Simulation summary

InSrP (#156) / RPA@r2SCAN / energy of formation: -0.77 eV per atom
CoRbSe2 (#119) / GGA-PBEsol / bulk modulus: 39 GPa
Ce2N2S (#164) / r²SCAN / volume: 17.8 Å³ per atom
SnNb5 (#65) / r²SCAN / density of states within about 0.2 eV of the Fermi level: 0.799 states/eV per atom / Drude plasma energy (mean over directions): 3.887 eV / resistivity times mean free path, ρλ (mean over directions): 12.82 10⁻¹⁶ Ω m²
Ti2ZrNb3N6 (#123) / PET-OMat-S (machine-learned potential) / shear modulus (Hill average): 116.1 GPa / Young's modulus (Hill average): 302.9 GPa / elastic constant C11: 422.7 GPa / elastic constant C12: 243.1 GPa / elastic constant C13: 128.3 GPa / elastic constant C33: 485.5 GPa
HfLu2N3 (#164), constrained to the Y2HfN3 lattice / HSE / theoretical band gap: 0.00 eV
Al5CoLa (#123), at a pressure of 3 GPa / HSE / density of states within about 0.2 eV of the Fermi level: 0.209 states/eV per atom
LiAuH2 (R-3m), -3% uniaxial strain along [0001] / GGA-PBEsol / volume: 9.9 Å³ per atom
CsRbAgSb (Ama2) / r²SCAN / theoretical smallest direct gap: 1.546 eV
B3N2P (I-4m2) / vdW-DF3-opt1 / bulk modulus: 267 GPa
CuV3N (#221) / SOGGA11 (remark: without LO-TO splitting) / top optical phonon: 706 cm⁻¹
ZnPtSi4N4 (#132) / GGA-PBEsol / volume: 29.1 Å³ per atom